DFT results

| Compound | Case | Functional | Remark | Result |
|---|---|---|---|---|
| α-cristobalite SiO2(101) with 4.9 NH2 per nm² | etch step (*O)SiF3 + HF(g) → *OH + SiF4(g) (HF breaking the last Si-O back bond; once the site has reacted with 2 HF), 1.63 nm² cell | HSE06-D3(BJ)//r2SCAN+rVV10 with a ωB97M-V cluster correction | r2SCAN+rVV10 missed its lab check on barriers; the surface is metastable, as it has a lower form | ΔE‡ relative to the adsorbed reactants 1.30 eV; transition state energy ETS referenced to the free reactants 0.56 eV; reverse activation energy relative to the adsorbed products 0.82 eV |
| H/Ge(001)-(2×1), H-covered everywhere but the reaction site | reaction Ga(CH3)2* + H* → GaCH3* + CH4(g) (elimination from an adsorbed fragment; the group's CH3 leaves with the other site's H) at the two atoms of one dimer (Ge-Ga(CH3)2 and Ge-H), 2.56 nm² cell | HSE06-D3(BJ)//r2SCAN+rVV10 | not checked against measurements | ΔE‡ 1.80 eV; reverse activation energy from the adsorbed products 1.30 eV |
| Si(111) terminated with one F per outermost Si atom | etch step (*Si)3Si• + PF5(g) → (*Si)3SiF + PF4(g) (the dangling bond taking F from PF5), 1.15 nm² cell | rev-vdW-DF2//r2SCAN+rVV10 | r2SCAN+rVV10 missed its lab check on barriers; semilocal DFT tends to lower or remove radicals' barriers | intrinsic barrier from the adsorbed state 0.74 eV; reverse activation energy from the adsorbed products 0.99 eV; overall energy barrier, desorption included (largest energy rise from any state to any later state) 0.74 eV |